We ran AM05 on Al2GaInN4 (P-42m) and found that its hole mass (harmonic mean over directions) is 0.476 m_e. We ran DFT-LDA on MoZnO4 (I41/a) and found that its hole mass (harmonic mean over directions) is 1.990 m_e. When BeK2RbCsAs2 (R3m) is calculated with r²SCAN, the hole mass (harmonic mean over directions) is 1.613 m_e, the highest zone-centre vibration of the computed cell is 789.6 cm⁻¹ and the energy of mixing from Cs2K2BeAs2 and Rb2K2BeAs2 in the R-3m structure is 4.114 meV/atom. When half-Heusler PdZrGe is calculated with vdW-DF2, the hole mass (harmonic mean over directions) is 0.494 m_e. We ran HLE17 on Rb2MgCdF6 (Fm-3m) (remark: doubtful) and found that its hole mass (harmonic mean over directions) is 3.961 m_e. We ran vdW-DF3-opt2 on K4TeSe (P4/mmm) (remark: doubtful) and found that its hole mass (harmonic mean over directions) is 2.320 m_e. We ran GGA-PBEsol on RaP2O6 (P-31m) (remark: doubtful) and found that its hole mass (harmonic mean over directions) is 2.443 m_e. We ran TASK on Al2TeSe4 (I4/m) and found that its hole mass (harmonic mean over directions) is 1.105 m_e. We ran GGA-PBEsol on Ba4SnSiTe8 (Pm) and found that its hole mass (harmonic mean over directions) is 0.238 m_e. We ran MS2 on ZnMg4O5 (Immm) (remark: doubtful) and found that its hole mass (harmonic mean over directions) is 2.062 m_e. We ran vdW-DF2 on Zr4Se3S5 (Cm) and found that its hole mass (harmonic mean over directions) is 0.603 m_e. When PbRb2Se2O8 (R-3m) is calculated with WC, the hole mass (harmonic mean over directions) is 2.815 m_e. We ran MS-B86bl on InHgCsBr6 (P312) (remark: doubtful) and found that its hole mass (harmonic mean over directions) is 4.921 m_e. We ran r²SCAN on AgMoFr2I6 (Fm-3m) and found that its hole mass (harmonic mean over directions) is 2.154 m_e and its largest spin moment on one atom is 2.572 μB. When TaKN2 (I-42d) is calculated with MN12-L, the hole mass (harmonic mean over directions) is 1.018 m_e. We ran HSE06+D3(BJ) on SbScSeSTe (Cm) and found that its hole mass (harmonic mean over directions) is 0.334 m_e and its energy of mixing from SbScSe2Te and SbScS2Te in the Cm structure is 13.38 meV/atom. We ran TASK on PbCd2Se2S2 (Fmm2) and found that its hole mass (harmonic mean over directions) is 0.453 m_e. When PtCa2Se (P4/mmm) is calculated with GLLB-SC, the hole mass (harmonic mean over directions) is 0.602 m_e. When HfCa6Se7S (I4mm) is calculated with GGA-PBEsol, the hole mass (harmonic mean over directions) is 0.470 m_e, the shear modulus (Hill average) is 30.84 GPa, the Young's modulus (Hill average) is 75.79 GPa, the highest zone-centre vibration of the computed cell is 268.2 cm⁻¹, the energy of mixing from Ca6HfS8 and Ca6HfSe8 in the Fm-3m structure is 3.048 meV/atom and the Poisson's ratio (Hill average) is 0.229. We ran GGA-PBEsol on Zn3HgBeS5 (R3m) and found that its hole mass (harmonic mean over directions) is 0.512 m_e. We ran EV93 on AuRaSeF (P4/nmm) and found that its hole mass (harmonic mean over directions) is 0.593 m_e. When SnLa2PbO6 (R3) is calculated with r2SCAN+rVV10, the hole mass (harmonic mean over directions) is 1.986 m_e. We ran GGA-PBEsol on GaPbTlF6 (P3) and found that its hole mass (harmonic mean over directions) is 1.599 m_e, its shear modulus (Hill average) is 10.31 GPa, its Young's modulus (Hill average) is 24.56 GPa, its elastic constant C11 is 42.60 GPa, its elastic constant C12 is 20.28 GPa and its elastic constant C13 is 3.94 GPa. We ran GGA-PBEsol on Cd3BeSeTe3 (R3m) and found that its hole mass (harmonic mean over directions) is 0.182 m_e. When LaTeF (P-6m2) is calculated with GGA-PBEsol, the hole mass (harmonic mean over directions) is 0.317 m_e, the shear modulus (Hill average) is 40.66 GPa, the Young's modulus (Hill average) is 103.6 GPa, the energy relative to the P63/mmc structure is -11.48 meV/atom and the Poisson's ratio (Hill average) is 0.274. When YFrTe2 (P63/mmc) is calculated with r2SCAN+SOC, the hole mass (harmonic mean over directions) is 0.415 m_e. When TlSrFCl2 (P21/m) is calculated with rev-vdW-DF2 (remark: doubtful), the hole mass (harmonic mean over directions) is 2.080 m_e. When MgBeSi2As4 (I-4) is calculated with r2SCAN+rVV10+SOC, the hole mass (harmonic mean over directions) is 0.261 m_e. We ran r²SCAN on Mg4S2SeTe (Cm) (remark: doubtful) and found that its hole mass (harmonic mean over directions) is 0.664 m_e. When Sr2Zn2Sb2O (P63/mmc) is calculated with AM05+U, the hole mass (harmonic mean over directions) is 0.136 m_e. When SnTiLi4N4 (C2/m) is calculated with r2SCAN+D3(BJ)-ATM, the hole mass (harmonic mean over directions) is 0.590 m_e and the highest zone-centre vibration of the computed cell is 655.1 cm⁻¹. When Mg3MnSe4 (P-42m) is calculated with GGA-PBEsol (remark: doubtful), the hole mass (harmonic mean over directions) is 1.215 m_e.